With LAK on r²SCAN geometries, we obtain for a Zn atom (neighbours O at 1.94, 1.97 and 2.03 Å; H at 1.72 Å; nearest metal Ga at 2.76 Å; 1.72 Å from the defect) at an O vacancy holding one H (charge +1; as H on metal; the missing O was bonded to 1 Ga and 3 Zn; nearest metals Zn at 1.9 Å, Zn at 1.9 Å, Ga at 2.0 Å, Zn at 2.4 Å and Zn at 3.7 Å) in amorphous Ga-Zn oxide (Ga:Zn = 1:1) (remark: such values missed their lab check; a learned potential made the glass) a C_Q(⁶⁷Zn) of 25.6 MHz and a η$_{Q}$ of 0.49.
Calculations on a Zn atom (bonded to 5 O; 3.70 Å from the defect) at an O vacancy with one H 2.6 Å away (charge +1; as H on metal; the missing O was bonded to 1 In and 3 Zn; the metals nearest to the vacant site are Zn at 2.4 Å, Zn at 2.6 Å, Zn at 2.7 Å, In at 2.9 Å and Zn at 3.1 Å) in indium zinc oxide (amorphous, 1 In per 5 Zn) with LAK on r²SCAN geometries (remark: such values missed their lab check; a learned potential made the glass; includes a lasting rearrangement of the glass) yield a C_Q(⁶⁷Zn) of -21.7 MHz.
Calculations on a Zn atom (bonded to 3 O; to 4 O without the defect; 2.47 Å from the defect) at an O vacancy (charge +2; the missing O was bonded to 4 Zn; nearest metals Zn at 2.4 Å, Zn at 2.5 Å, Zn at 2.7 Å, Zn at 2.8 Å and Zn at 3.2 Å) in amorphous Ga-Zn oxide (Ga:Zn = 1:2) with HSE06 on r²SCAN geometries (remark: such values missed their lab check; a learned potential made the glass) yield a C_Q(⁶⁷Zn) of 49.8 MHz.
Calculations on a Zn atom (bonded to 4 O; 2.92 Å from the defect) at an O vacancy (charge 0; the missing O was bonded to 4 Zn; nearest metals Zn at 1.3 Å, Zn at 1.7 Å, Zn at 1.8 Å, Zn at 2.9 Å and Zn at 3.5 Å) in gallium zinc oxide (amorphous, 1 Ga per 5 Zn) with r2SCAN (remark: such values missed their lab check; a learned potential made the glass) yield a C_Q(⁶⁷Zn) of 23.6 MHz and a η$_{Q}$ of 0.51.
Calculations on a Zn atom (bonded to 4 O at 1.91 to 2.00 Å) (the lower in coupling of 2 such) in amorphous InGaZnO_x (In/Ga/Zn molar ratio 2/1/2) (defect-free quenched configuration #5) with LAK on r²SCAN geometries (remark: such values missed their lab check; a learned potential made the glass) yield a C_Q(⁶⁷Zn) of -18.6 MHz.
With LAK on r²SCAN geometries, we obtain for a Zn atom (bonded to 4 O; 2.28 Å from the defect) at interstitial H (charge -1; as H on metal; nearest metals Zn at 1.6 Å, In at 1.8 Å, Zn at 2.3 Å, Zn at 3.3 Å and In at 3.4 Å) in amorphous In-Zn oxide (In:Zn = 1:2) (remark: such values missed their lab check; a learned potential made the glass; usually not the lowest form at this charge) a C_Q(⁶⁷Zn) of -17.2 MHz.
With LAK on r²SCAN geometries, we obtain for a Zn atom (bonded to 4 O; 3.22 Å from the defect) at an O vacancy (charge 0; the missing O was bonded to 2 Ga and 1 Zn; nearest metals Ga at 1.5 Å, Zn at 1.8 Å, In at 2.5 Å, Ga at 3.0 Å and Zn at 3.2 Å) in amorphous InGaZnO_x (In/Ga/Zn molar ratio 2/3/1) (remark: such values missed their lab check; a learned potential made the glass) a C_Q(⁶⁷Zn) of -29.7 MHz.
With LAK on r²SCAN geometries, we obtain for a Zn atom (bonded to 5 O; 3.18 Å from the defect) at an O vacancy holding one H (charge +1; as H on metal; the missing O was bonded to 2 In and 1 Ga; nearest metals In at 2.1 Å, In at 2.3 Å, Ga at 2.7 Å, Zn at 3.0 Å and Ga at 3.2 Å) in amorphous InGaZnO_x (In/Ga/Zn molar ratio 2/1/3) (remark: such values missed their lab check; a learned potential made the glass; includes a lasting rearrangement of the glass) a C_Q(⁶⁷Zn) of 25.5 MHz.